First-principles data

r2SCAN ΔSCF on r2SCAN+rVV10 geometries gives an O atom (in C9H21O3Ti; bonded to C and Ti; accepting an H bond from O; one of 3 alike) of the adsorbed product of the step O-H* + Ti(OiPr)4 → O-Ti(OiPr)3* + iPrOH on OH-terminated β-Ga2O3(010) with 5.8 terminal and 5.8 bridging hydroxyls per nm² (θ = 0.73 nm⁻²) (remark: its lab check passed, but had no case like this; the product may have lower forms) a BE(O 1s) relative to E_vac of the surface prior to adsorption (single-line experimental calibration) of 536.40 eV, an O 1s core-level shift with respect to the substrate line of 0.67 eV, an initial-state part of BE(O 1s) − BE(substrate O 1s) of 0.65 eV and a ΔBE_final(O 1s) vs. substrate peak of 0.02 eV.